DFT results

r2SCAN meta-GGA run on La2MoO6 (space group I-42m), (102) surface finished: E_surf = 0.7 J m-2
r2SCAN meta-GGA run on LiPd3H4 (space group Pbam), (201) surface finished: E_surf = 0.8 J m-2
r2SCAN meta-GGA run on V5Se2S6 (space group C2/m), (010) surface finished: E_surf = 0.7 J m-2
r2SCAN meta-GGA run on RuB (space group P63/mmc), (11-22) surface finished: E_surf = 2.5 J m-2
r2SCAN meta-GGA run on (1 1 1) AlFePrNaO6 surface (space group P21/m) (remark: may be polar) finished: E_surf = 1.3 J m-2
r2SCAN meta-GGA run on ScGaS3 (space group Cc), (310) surface finished: E_surf = 0.6 J m-2
r2SCAN+rVV10 run on Ag2CuAsSe4 (space group I-4), (123) surface finished: E_surf = 0.5 J m-2
r2SCAN meta-GGA run on (1 0 0) SnCs2O3 surface (space group Cmcm) finished: E_surf = 0.3 J m-2
r2SCAN meta-GGA run on (0 1 0) Mo2NH2 surface (space group Fdd2) (remark: perhaps lowered by a distortion) finished: E_surf = 0.1 J m-2
r2SCAN+rVV10 run on CdIn4P4Se (space group R3m), (11-26) surface finished: E_surf = 0.9 J m-2
r2SCAN meta-GGA run on K4ZnO3 (space group Cc), (010) surface finished: E_surf = 0.5 J m-2
r2SCAN+rVV10 run on (0 0 1) Tm3S4 surface (space group Pmmm), another cut of the same face finished: E_surf = 0.8 J m-2
DFT (PBEsol) run on (1 1 0) Al2Co surface (space group Fm-3m), non-spin-polarized finished: E_surf = 1.7 J m-2
r2SCAN meta-GGA run on (1 1 0) SrTl4Te3 surface (space group I4/mcm) (remark: perhaps lowered by a distortion) finished: E_surf = 0.2 J m-2
r2SCAN+rVV10 run on (10-11) ScKS2 surface (space group R-3m) finished: E_surf = 0.7 J m-2
r2SCAN meta-GGA run on (0 0 1) Zr2CN surface (space group P4/mmm) finished: E_surf = 1.6 J m-2